With HSE06 at r2SCAN's lattice, we obtain for N on P's site next to a vacancy of P in zinc-blende InP (F-43m) (charge -1, C1 symmetry) a mean distance from N to 4 In neighbours (for the defect's N, 64-site cell, one k-point) of 2.244 Å.